First-principles data

r2SCAN gives Sb substituting for Ta (next to 6 C) in trigonal TaNbCN (space group P3m1) (1 of 12 replaced) a substitution energy of 7.47 eV.

HSE06 predicts that a neutral At-site vacancy in monoclinic MnAt2 (space group C2/m) (36-atom simulation cell) (remark: doubtful: differences from other cells or methods may come from unequal k-meshes, smearings or other settings) has a calculated widest gap near the Fermi level of 2.462 eV and a net spin moment of the cell of 0.996 μB.

r2SCAN gives a neutral Ge-on-Nb antisite defect in rhombohedral Nb2Mn3Ge (space group R-3m) (24-atom simulation cell) a mean outward shift of the defect site's first shell of neighbours of -0.004 Å and a largest shift of a host atom of 0.180 Å.

sX-LDA predicts that the (100) surface of Na2CdSnS4 (space group I-4) (9.7 Å film) has a calculated smallest direct gap of 2.587 eV.

r2SCAN+rVV10 predicts that FeCo8Ni3 (space group P-31m) has a density of states within about 0.4 eV of the Fermi level of 0.777 states/eV per atom, a spin polarisation near the Fermi level of -65.60 % and a largest spin moment on one atom of 2.844 μB.

BEEF-vdW gives trigonal BeZn2SeTe2 (11-20) (space group P3m1) (10.2 Å thin film) an electron affinity of 3.80 eV.

HSE06 gives SrIn5 (space group Cmmm) a density of states within about 0.2 eV of the Fermi level of 0.336 states/eV per atom.

PBEsol predicts that a neutral H interstitial in trigonal YSc2S3 (space group P-3m1) (24-atom simulation cell) has a density of states within about 0.4 eV of the Fermi level of 0.458 states/eV per atom.

r2SCAN+SOC gives monoclinic La3Pd2Sn4 (010) (space group C2/m) (4.7 Å thin film) a density of states within about 0.2 eV of the Fermi level of 0.527 states/eV per atom.

r2SCAN predicts that orthorhombic BaSr3Ir2O8 (space group Amm2) has a density of 7.548 g/cm³, a mean distance to the nearest neighbour of 2.149 Å, a lattice constant a of 5.592 Å, a lattice constant b of 5.593 Å, a lattice constant c of 12.84 Å and a mean distance from Ba to its 9 nearest neighbours of 2.779 Å.

PET-OMAD-S (machine-learned potential) predicts that PdSnS (space group P213) has a bulk modulus of 106 GPa.

r2SCAN+SOC predicts that a neutral H vacancy in Ti3SnH (space group Pm-3m) (35-atom cell, from the pure elements) (remark: doubtful: it includes the strain energy of another functional's geometry) has a defect formation energy of 1.01 eV.